Calculations on Sr2Cr3O8 [P-1] with DFT-HSE06 yield an optical permittivity ε_opt of 4.78, an optical refractive index of 2.19, an optical anisotropy Δn of 0.460, a R (below Eg) of 0.139 and an electronic polarizability αe of 21.9 Å³ per formula unit.
Calculations on La2SiO5 [C2/c] with DFT-r2SCAN yield an optical permittivity ε_opt of 3.36, a vibrational part of the static dielectric constant of 9.93, an optical refractive index of 1.83, an optical anisotropy Δn of 0.049, a R (below Eg) of 0.086 and an electronic polarizability αe of 13.7 Å³ per formula unit. As measured, La2SiO5 (P21/c) has a refractive index of 1.855 (at 589 nm, middle principal value).
Calculations on BaEu₂PtO₅ [P-4b2, no. 117] with DFT-HSE06 yield an optical permittivity ε_opt of 5.13, an optical refractive index of 2.26, an optical anisotropy Δn of 0.062, a R (below Eg) of 0.150 and an electronic polarizability αe of 18.3 Å³ per formula unit.
Calculations on ZnGeO3 [Pnma] with DFT-r2SCAN yield an optical permittivity ε_opt of 4.36, an optical refractive index of 2.09, an optical anisotropy Δn of 0.013, a R (below Eg) of 0.124, an electronic polarizability αe of 5.84 Å³ per formula unit and a maximum polar-mode LO frequency ωLO of 780 cm-1.
Calculations on Zn₂SiO₅ [Imm2, no. 44] with DFT-HSE06 yield an optical permittivity ε_opt of 2.61, an optical refractive index of 1.62, an optical anisotropy Δn of 0.066, a R (below Eg) of 0.055 and an electronic polarizability αe of 9.05 Å³ per formula unit.
With DFT-HSE06, we obtain for Magnéli phase V₆O₁₁ an optical permittivity ε_opt of 6.82, an optical refractive index of 2.61, an optical anisotropy Δn of 0.303, a R (below Eg) of 0.199 and an electronic polarizability αe of 27.1 Å³ per formula unit.
Calculations on Sr2RhTaO6 [Fm-3m] with DFT-HSE06 yield an optical permittivity ε_opt of 4.93, an optical refractive index of 2.22, an optical anisotropy Δn of 0.000, a R (below Eg) of 0.144 and an electronic polarizability αe of 17.0 Å³ per formula unit.
Calculations on La₃WO₇ [P2₁/m, no. 11] with r2SCAN+U and HSE06 yield an optical permittivity ε_opt of 4.63, an optical refractive index of 2.15, an optical anisotropy Δn of 0.156, a R (below Eg) of 0.134, an electronic polarizability αe of 21.4 Å³ per formula unit and a maximum polar-mode LO frequency ωLO of 695 cm-1.
With DFT-r2SCAN, we obtain for Zn8TeSe7 [F-43m] an optical permittivity ε_opt of 6.63, a vibrational part of the static dielectric constant of 3.10, an optical refractive index of 2.57, an optical anisotropy Δn of 0.000, a R (below Eg) of 0.194 and an electronic polarizability αe of 58.4 Å³ per formula unit.
Calculations on CaLaCrTaO6 [Pc] with r2SCAN+U and HSE06 yield an optical permittivity ε_opt of 4.39, a vibrational part of the static dielectric constant of 18.0, an optical refractive index of 2.10, an optical anisotropy Δn of 0.027, a R (below Eg) of 0.125 and an electronic polarizability αe of 16.3 Å³ per formula unit.
Calculations on Mg3Ti2O7 [Cmc21] with DFT-r2SCAN yield an optical permittivity ε_opt of 4.68, a vibrational part of the static dielectric constant of 40.2, an optical refractive index of 2.16, an optical anisotropy Δn of 0.067, a R (below Eg) of 0.135 and an electronic polarizability αe of 15.9 Å³ per formula unit.
With r2SCAN and r2SCAN+rVV10, we obtain for NaTbSe2 [R-3m] an optical permittivity ε_opt of 5.52, a vibrational part of the static dielectric constant of 7.66, an optical refractive index of 2.35, an optical anisotropy Δn of 0.304, a R (below Eg) of 0.162 and an electronic polarizability αe of 14.5 Å³ per formula unit.
With DFT-HSE06, we obtain for InAl₃N₄ [Cm, no. 8] an optical permittivity ε_opt of 4.67, an optical refractive index of 2.16, an optical anisotropy Δn of 0.062, a R (below Eg) of 0.135 and an electronic polarizability αe of 12.2 Å³ per formula unit.
Calculations on CaSnO₃ [Cmcm, no. 63] with DFT-HSE06 yield an optical permittivity ε_opt of 3.75, an optical refractive index of 1.94, an optical anisotropy Δn of 0.085, a R (below Eg) of 0.102 and an electronic polarizability αe of 6.96 Å³ per formula unit.
With DFT-HSE06, we obtain for CaHfSiO5 [C2/c] an optical permittivity ε_opt of 3.20, an optical refractive index of 1.79, an optical anisotropy Δn of 0.058, a R (below Eg) of 0.080 and an electronic polarizability αe of 10.2 Å³ per formula unit.
Calculations on CsSbS6 [P21/c] with DFT-HSE06 yield an optical permittivity ε_opt of 4.88, an optical refractive index of 2.21, an optical anisotropy Δn of 0.283, a R (below Eg) of 0.142 and an electronic polarizability αe of 30.7 Å³ per formula unit.
Calculations on AlCrMoO₆ [P4₂nm, no. 102] with DFT-HSE06 yield an optical permittivity ε_opt of 5.64, an optical refractive index of 2.37, an optical anisotropy Δn of 0.110, a R (below Eg) of 0.166 and an electronic polarizability αe of 13.0 Å³ per formula unit.
Calculations on SrMg₂CrN₄ [Pmn2₁, no. 31] with DFT-r2SCAN yield an optical permittivity ε_opt of 5.53, a vibrational part of the static dielectric constant of 6.45, an optical refractive index of 2.35, an optical anisotropy Δn of 0.045, a R (below Eg) of 0.162 and an electronic polarizability αe of 15.7 Å³ per formula unit.
Calculations on FeV(P₂O₇)₂ [P1, no. 1] with r2SCAN+U and HSE06 yield an optical permittivity ε_opt of 3.52, a vibrational part of the static dielectric constant of 9.58, an optical refractive index of 1.88, an optical anisotropy Δn of 0.172, a R (below Eg) of 0.093 and an electronic polarizability αe of 27.9 Å³ per formula unit.
With DFT-HSE06, we obtain for SrAu₂SnSe₄ [I222, no. 23] an optical permittivity ε_opt of 7.03, an optical refractive index of 2.65, an optical anisotropy Δn of 0.449, a R (below Eg) of 0.205 and an electronic polarizability αe of 35.3 Å³ per formula unit.
Calculations on Ca₃HfSi₂O₉ [P2₁/c, no. 14] with DFT-HSE06 yield an optical permittivity ε_opt of 2.97, an optical refractive index of 1.72, an optical anisotropy Δn of 0.019, a R (below Eg) of 0.070 and an electronic polarizability αe of 18.4 Å³ per formula unit.
Calculations on double perovskite La₂CoRuO₆ with DFT-HSE06 yield an optical permittivity ε_opt of 5.46, an optical refractive index of 2.34, an optical anisotropy Δn of 0.046, a R (below Eg) of 0.161 and an electronic polarizability αe of 17.9 Å³ per formula unit.
With DFT-HSE06, we obtain for Ba4YSbO8 [Cmmm] an optical permittivity ε_opt of 3.70, an optical refractive index of 1.92, an optical anisotropy Δn of 0.034, a R (below Eg) of 0.100 and an electronic polarizability αe of 27.0 Å³ per formula unit.
With DFT-HSE06, we obtain for Ti(N3)Cl3 [P-1] an optical permittivity ε_opt of 3.49, an optical refractive index of 1.87, an optical anisotropy Δn of 0.215, a R (below Eg) of 0.092 and an electronic polarizability αe of 14.9 Å³ per formula unit.